DFT results

r2SCAN+rVV10 predicts that a neutral As atom on Si's site in hydrogen-terminated 4H-SiC(0001) surface (A_cell = 0.98 nm²) has a mean length of the As atom's bonds to the host (in the top atomic layer, without that site's H) of 2.01 Å.